DFT results

HSE06-D3(BJ)//r2SCAN+rVV10 run on fluorinated m-ZrO2(-111) with 18.0 F/nm², reaction Zr* + 4 F* + 2 CH3SH(g) → Zr vacancy + ZrF2(SCH3)2(g) + 2 HF(g) at a top Zr atom (originally bonded to 6 F; already out on the surface, 6.4 Å from its lattice site), with surface reconstruction, 1.33 nm² surface cell (remark: r2SCAN+rVV10 missed its lab check on which materials etch; the surface has many rebuilt forms, and lower ones may exist; the surface is metastable, as it has a lower form) finished: overall reaction energy per atom removed = 4.17 eV
RPBE//r2SCAN+rVV10 run on α-AlF3(11-20) surface, reaction Al* + 3 F* + 3 HNMe2(g) → Al vacancy + Al(NMe2)3(g) + 3 HF(g) at a top Al atom (originally bonded to 5 F), A = 1.39 nm² per surface cell (remark: r2SCAN+rVV10 missed its lab check on which materials etch) finished: overall reaction energy per atom removed = 5.63 eV